VMoSi2C4 (P3m1), at 4 GPa by PET-OMAD-S (machine-learned potential) → lowest optical-branch frequency at the BZ center (negative for an imaginary mode) 97.97 1/cm
Ga5PAs2Sb2 (Imm2) by DFT-PBEsol → lowest optical-branch frequency at the BZ center (negative for an imaginary mode) 50.42 1/cm, lattice thermal conductivity (κ_xx + κ_yy + κ_zz)/3 at room temperature 17.25 W/(m K), directionally averaged lattice thermal conductivity at room temperature without isotope scattering 17.56 W/(m K)
MgSe (R3m, rhombohedral), uniaxially strained by -0.8% along [1-100] by DFT-r2SCAN → lowest optical-branch frequency at the BZ center (negative for an imaginary mode) 52.05 1/cm, lattice thermal conductivity (κ_xx + κ_yy + κ_zz)/3 at room temperature 20.61 W/(m K), lattice thermal conductivity perpendicular to the c axis at room temperature 21.15 W/(m K), lattice thermal conductivity in the c direction at room temperature 19.55 W/(m K), directionally averaged lattice thermal conductivity at room temperature without isotope scattering 22.73 W/(m K)
Hf4Al (I4/m, tetragonal) by SevenNet-0 (machine-learned potential) → lowest optical-branch frequency at the BZ center (negative for an imaginary mode) 66.10 1/cm
N2S3O2 (C2/c, monoclinic) by HSE06+D3(BJ) → lowest optical-branch frequency at the BZ center (negative for an imaginary mode) 41.62 1/cm
RhPdO2 (R-3m), -3% uniaxial strain along [11-20], other dimensions held by DFT-r2SCAN → lowest optical-branch frequency at the BZ center (negative for an imaginary mode) 143.2 1/cm
CdI2-type SiS2 (P-3m1, trigonal) by rev-vdW-DF2 → lowest optical-branch frequency at the BZ center (negative for an imaginary mode) 229.3 1/cm, lattice thermal conductivity (κ_xx + κ_yy + κ_zz)/3 at room temperature 22.44 W/(m K), lattice thermal conductivity perpendicular to the c axis at room temperature 32.34 W/(m K), lattice thermal conductivity in the c direction at room temperature 2.640 W/(m K), directionally averaged lattice thermal conductivity at room temperature without isotope scattering 22.74 W/(m K)
BeGaAlTe4 (I-4, tetragonal), +0.8% equibiaxial strain in (001) by PET-MAD-S 1.6+D3(BJ) (machine-learned potential) → lowest optical-branch frequency at the BZ center (negative for an imaginary mode) 74.05 1/cm
NdIrSi3 (I4mm) by SevenNet-0 (machine-learned potential) → lowest optical-branch frequency at the BZ center (negative for an imaginary mode) 71.40 1/cm
L12 VIr3 by DFT-PBEsol → lowest optical-branch frequency at the BZ center (negative for an imaginary mode) 123.5 1/cm
CuGePS (R3m) by SevenNet-0 (machine-learned potential) → lowest optical-branch frequency at the BZ center (negative for an imaginary mode) 60.76 1/cm
MnPd2Pb (Fm-3m, cubic), +2.4% biaxial (001) strain at constant perpendicular cell length by DFT-r2SCAN → lowest optical-branch frequency at the BZ center (negative for an imaginary mode) 73.87 1/cm
GeSe (R-3m, rhombohedral), constrained to the GeTe lattice by rVV10 → lowest optical-branch frequency at the BZ center (negative for an imaginary mode) 32.81 1/cm
ordered Hg0.75Zn0.25Se (R3m, rhombohedral), +1% equibiaxial strain in (11-20) by DFT-PBEsol → lowest optical-branch frequency at the BZ center (negative for an imaginary mode) 20.79 1/cm
B5PAsSb3 (R3m), -0.75% biaxial strain in the (10-10) plane by CHGNet 0.3.0 (machine-learned potential) → lowest optical-branch frequency at the BZ center (negative for an imaginary mode) 49.11 1/cm
ScHOSe (P2_1/m, monoclinic) by DFT-PBEsol → lowest optical-branch frequency at the BZ center (negative for an imaginary mode) 96.49 1/cm, orientationally averaged electronic relative permittivity ε_r,∞ 7.202, directionally averaged long-wavelength refractive index 2.684
zinc-blende AlAs, +3% strain along [110], no Poisson relaxation by DFT-r2SCAN → lowest optical-branch frequency at the BZ center (negative for an imaginary mode) 339.7 1/cm, orientationally averaged electronic relative permittivity ε_r,∞ 8.364, directionally averaged long-wavelength refractive index 2.892 [experimental value: unstrained AlAs (F-43m): electronic permittivity 8.16 (300 K); unstrained AlAs (zincblende, F-43m): refractive index 3 (at 900 nm, approximate)]
W2ZnO4 (Fd-3m), -1.5% biaxial strain in the (111) plane by DFT-PBEsol → lowest optical-branch frequency at the BZ center (negative for an imaginary mode) -357.6 1/cm
Nb4AuZnC2 (P-6m2, hexagonal) by DFT-PBEsol → lowest optical-branch frequency at the BZ center (negative for an imaginary mode) 63.96 1/cm, ρ_ab (phonon-limited, 300 K) 32.70 μΩ cm, c-axis resistivity due to electron-phonon scattering at room temperature 54.38 μΩ cm, electron-phonon coupling strength λ 0.636, electron mean free path λ (300 K) 4.599 nm
PdAgO2 (Pmmm), +2% biaxial strain in the (001) plane, other dimensions held by DFT-r2SCAN → lowest optical-branch frequency at the BZ center (negative for an imaginary mode) 113.5 1/cm
NaCeOsH6 (F-43m), at 8 GPa by DFT-r2SCAN → lowest optical-branch frequency at the BZ center (negative for an imaginary mode) 157.3 1/cm
ordered BaAg4Zn0.5Hg0.5 (P-6m2, hexagonal) by PET-MAD-S 1.6 (machine-learned potential) → lowest optical-branch frequency at the BZ center (negative for an imaginary mode) 44.47 1/cm
CaAlNi4 (F-43m), on the lattice of CaMgNi4 by DFT-PBEsol → lowest optical-branch frequency at the BZ center (negative for an imaginary mode) 120.4 1/cm
Sc6PtAl2 (P-62m, hexagonal) by DFT-r2SCAN → lowest optical-branch frequency at the BZ center (negative for an imaginary mode) 80.82 1/cm
Cu3NbSe3Te (R3m, rhombohedral) by DFT-PBEsol → lowest optical-branch frequency at the BZ center (negative for an imaginary mode) 71.22 1/cm, orientationally averaged electronic relative permittivity ε_r,∞ 8.635, lattice thermal conductivity (κ_xx + κ_yy + κ_zz)/3 at room temperature 5.223 W/(m K), lattice thermal conductivity perpendicular to the c axis at room temperature 5.181 W/(m K), lattice thermal conductivity in the c direction at room temperature 5.307 W/(m K), directionally averaged lattice thermal conductivity at room temperature without isotope scattering 5.313 W/(m K)
CuIn4AlTe8 (P-42m, tetragonal) by DFT-PBEsol → lowest optical-branch frequency at the BZ center (negative for an imaginary mode) 33.11 1/cm, lattice thermal conductivity (κ_xx + κ_yy + κ_zz)/3 at room temperature 1.833 W/(m K), lattice thermal conductivity perpendicular to the c axis at room temperature 1.839 W/(m K), directionally averaged lattice thermal conductivity at room temperature without isotope scattering 1.847 W/(m K)
WZ InP, strained +1.5% in shear between [11-20] and [0001] by Vashishta (force field) → lowest optical-branch frequency at the BZ center (negative for an imaginary mode) 73.59 1/cm
MgAg2Cu (I4/mmm), +2.4% biaxial strain in the (110) plane, other dimensions held by PET-OMAD-S (machine-learned potential) → lowest optical-branch frequency at the BZ center (negative for an imaginary mode) 79.81 1/cm
Hf2PtPd (Cmmm) by DFT-PBEsol (remark: doubtful: it relaxed to a cell whose proportions differ from the given one's by over 8%) → lowest optical-branch frequency at the BZ center (negative for an imaginary mode) -40.09 1/cm
ScIn2N3 (Immm, orthorhombic) by PET-OMat-S (machine-learned potential) → lowest optical-branch frequency at the BZ center (negative for an imaginary mode) 125.8 1/cm, lattice thermal conductivity (κ_xx + κ_yy + κ_zz)/3 at room temperature 8.803 W/(m K), directionally averaged lattice thermal conductivity at room temperature without isotope scattering 8.807 W/(m K)
PdAuZn (I4mm, tetragonal), +0.75% equibiaxial strain in (001) by PET-OMAD-S (machine-learned potential) → lowest optical-branch frequency at the BZ center (negative for an imaginary mode) 101.8 1/cm
Se2O (C2, monoclinic) by r²SCAN+D3(BJ) (remark: doubtful: it relaxed to a cell whose proportions differ from the given one's by over 8%) → lowest optical-branch frequency at the BZ center (negative for an imaginary mode) 126.4 1/cm